Computed values

Crystal & Symmetry & System & Method & Remark & Result & lab value \\
\hline
Co5Rh2 & R-3m & - & PBEsol+DMFT & - & maximum PM-phase persistent d-shell moment 0.784 Bohr magnetons; maximum short-time (τ = 0) d-shell moment 1.645 Bohr magnetons & - \\
Bi2AuSr(100) surface & P4/nmm & 4.7 Å film & HSE06 & - & density of states N(E) averaged over approximately EF ± 0.2 eV 0.232 states/eV per atom & - \\
Ga3RuZr2(10-10) surface & P63/mmc & 4.5 Å film & PBEsol & - & work function 3.57 eV & - \\
tetragonal rutile SnO2 & - & - & HSE06 & - & computed widest DOS gap near the Fermi level EF 2.860 eV; computed highest occupied to lowest unoccupied eigenvalue gap 2.860 eV & band gap 3.5 eV (approximate) \\
PtCo3Hf12 & Fm-3 & - & BEEF-vdW & doubtful: the cell and its end members may not have kept one structure & ΔH_mix relative to Hf3Pt (Pm-3n) and Hf3Co (Pm-3n) 0.660 meV per atom & - \\
Ag5InF8 & I-4 & neutral Ag vacancy (11-fold site), 28-atom cell, from the pure elements & SCAN+rVV10 & doubtful: it includes the strain energy of another functional's geometry & formation energy E_f 0.88 eV & - \\
IrCoTi2Ge2 & Pmc21 & - & PET-OMat-S (machine-learned potential) & - & ΔHf -0.67 eV per atom & - \\
Ga3In2AsSb4 & Imm2 & point defect In_Sb× (site 3 of 4), 30-atom cell & HSE06 & - & computed highest occupied to lowest unoccupied eigenvalue gap 0.000 eV & - \\
ZnSbI & Cmcm & - & HSE12+SOC & - & CBM effective mass 0.21 m0 & - \\
ZrIBr2 & Amm2 & - & LDA & - & computed widest DOS gap near the Fermi level EF 0.991 eV; computed highest occupied to lowest unoccupied eigenvalue gap 0.000 eV & - \\
NaFrH2(100) surface & P4/nmm & 4.5 Å film & PBEsol & - & E_surf 0.21 J/m² & - \\
Al4InIr5 & P4/mmm & - & r2SCAN & - & lattice parameter a 2.982 Å; cell parameter along the c axis 15.86 Å; D_calc 13.93 g cm⁻³; mean NN distance 2.591 Å; min. internuclear distance 2.541 Å & - \\
ZnHg2S3 & C2 & point defect Cd_Hg, 1 in 8 & PBEsol & - & computed widest DOS gap near the Fermi level EF 1.163 eV; computed highest occupied to lowest unoccupied eigenvalue gap 1.163 eV & - \\
YIr2GaSi & P4/nmm & (100) surface, 4.1 Å film & HSE12s & - & computed band gap Eg 0.00 eV & - \\
BeHgS2 & Pmn21 & (100) surface, 7.4 Å film & HSE06 & - & computed lowest direct band-gap energy E_dir 3.023 eV & - \\
Zn2MgP2 & - & (11-20) film, about 8 Å thick (on the ordered crystal's own axes), with Be for the outermost Zn & HSE06 & - & EA 3.45 eV & - \\
Sn4Ni2Pd(0001) surface & R-3m & 8.9 Å film & AM05 & - & density of states N(E) averaged over approximately EF ± 0.2 eV 0.550 states/eV per atom & - \\
ZnPtBa(11-20) surface & P63/mmc & 6.6 Å film & HSE06 & - & work function 2.84 eV & - \\
In2GaAl2As5 & C2 & - & optB88-vdW & - & hole conductivity effective mass (directional harmonic mean) 0.121 m0 & - \\
HgCdSSe & P3m1 & - & r2SCAN & - & computed lowest direct band-gap energy E_dir 0.165 eV & - \\
Nb2TaKRb2O9 & P3m1 & - & r2SCAN & - & ΔHf -2.77 eV per atom & - \\
NiZr2P2(10-10) surface & P63/mmc & 9.7 Å film & r2SCAN & - & mean NN distance 2.404 Å; slab thickness between the outermost nuclei 8.387 Å; min. internuclear distance 2.084 Å & - \\
Pt2Co4TaTi & Pmm2 & point defect V_Co× (site 1 of 4), 32-atom cell, from the pure elements & MACE-MPA-0 (machine-learned potential) & - & formation energy E_f 1.85 eV & - \\
Ir6HfSi4 & P-6m2 & point defect V_Ir× (12-fold site), 33-atom cell & r2SCAN & - & average outward displacement of the defect's nearest neighbors -0.035 Å; maximum host-atom displacement 0.097 Å & - \\